Computed values

Calculations on aqueous [Ce(HSO4)(H2O)7]³⁺ (dodecahedral, singlet, ligand bound by 1 sulfuryl O, protonated at sulfuryl O; ligand, in any protonation state: sulfate) with B3LYP-D4/C-PCM with 12 explicit outer waters yield an average bond length between Ce and the ligand's sulfuryl O atoms of 2.341 Å, a mean cerium–oxygen distance for inner-sphere water ligands of 2.413 Å, a number of H-bonds donated by the solute to the outer waters of 13 and a number of HOH···solute hydrogen bonds from the outer waters of 0.00.